Simulation summary

hydroxylated m-HfO2(-111) (2.3 terminal OH/nm², 2.3 bridging OH/nm²), reaction O-[C3H9Si]* + HfCl4 → O-HfCl3* + [C3H9Si]Cl at a full inhibitor layer of (dimethylamino)trimethylsilane (bound by SiMe3(NMe2) + H* → SiC3H9* + C2H7N; 3.1 per nm²), less one molecule per cell,, in-plane cell area 1.31 nm²; r2SCAN+rVV10 (remark: the reference layer relaxed to a lower form); reacting Si-Cl distance at the transition state: 2.36 Å; reacting Hf-O distance at the transition state: 1.99 Å; reacting Si-O distance at the transition state: 2.17 Å; reacting Hf-Cl distance at the transition state: 2.63 Å